DFT results

compound & space group & theory & remark & result & measured \\
\hline
Na3LiCu2S3 & P4/nmm & r2SCAN & - & magnetic moment per atom 0.00 μ_B/atom & - \\
Cs3TlTeS & Pmn2_1 & PBE & - & formation energy -0.89 eV per atom & - \\
ZrNH & F-43m & diffusion Monte Carlo on cohesion (with LDA's fixed nodes) & - & diffusion Monte Carlo cohesive energy 5.75 eV per atom & - \\
RhAl3 & Pm-3m & PBE & - & atomic volume 14.5 Å^3/atom & - \\
NaBaVO4 & P3m1 & r2SCAN & - & atomic volume 15.3 Å^3/atom & - \\
RhAs2 & Pa-3 & PBE & - & atomic volume 17.9 Å^3/atom & - \\
SmFe2SiC & Cmcm & PBE & 4f moments left out & magnetic moment per atom 0.00 μ_B/atom & - \\
Cr2Se2Br & Pnma & r2SCAN & - & formation energy -0.86 eV per atom & - \\
Rb2TaF7 & Pmmn & r2SCAN & - & formation energy -3.46 eV per atom & - \\
EuPO2N & Cmc21 & r2SCAN+rVV10 & - & maximum local magnetic moment 6.78 μB; magnetisation μ0M 1.21 T; energy advantage of parallel spin alignment over the best alternative arrangement 3 meV per magnetic atom & - \\
AgCrSe2 & R3m & r2SCAN & - & density ρ 6.23 g cm⁻³; formation energy with respect to competing phases -9 meV atom⁻¹; cohesive energy Ec 3.43 eV per atom & - \\
Ni4Be3P & Im-3m & r2SCAN & - & formation energy -0.43 eV per atom & - \\
Cu2ZnTcO6 & P1 & r2SCAN+rVV10 & - & maximum local magnetic moment 0.59 μB; magnetisation μ0M 0.11 T; magnitude of the spin polarization at the Fermi level 100 % & - \\
Ba2SbTe & P21/c & r2SCAN & - & formation energy -1.61 eV per atom & - \\
BaPd2Pb2 & I4/mmm & r2SCAN & - & atomic volume 27.2 Å^3/atom & - \\
KPt2As2 & P4/nmm & r2SCAN & - & formation energy -0.46 eV per atom & - \\
Li2ZrS3 & C2/m & r2SCAN & the crystal is unstable & decomposition energy for release of solid S 1.78 eV per S atom & - \\
cuprostibite (Cu2Sb) & - & PBE & - & magnetic moment per atom 0.00 μ_B/atom & - \\
MnCrO4 & P2_1/c & r2SCAN & - & density ρ 5.10 g cm⁻³; formation energy with respect to competing phases 20 meV atom⁻¹; cohesive energy Ec 5.09 eV per atom & - \\
RbOH & Cmcm & r2SCAN & - & formation energy -1.39 eV per atom & RbOH (P21/m): formation enthalpy -418.2 kJ/mol (298.15 K) \\
VCr2Ge & P42/mmc & r2SCAN & - & shear elastic modulus 116 GPa; Young's modulus 265 GPa & - \\
Cs2MgPb & P4/nmm & r2SCAN & - & density ρ 3.83 g cm⁻³; formation energy with respect to competing phases 26 meV atom⁻¹; cohesive energy Ec 1.65 eV per atom; N(EF) 0.77 per eV per atom & - \\
K2CuFeF6 & Fm-3m & r2SCAN & - & density ρ 3.77 g cm⁻³; formation energy with respect to competing phases 53 meV atom⁻¹ & - \\
LiLaO2 & P2_1/c & r2SCAN & - & bulk elastic modulus 108 GPa & - \\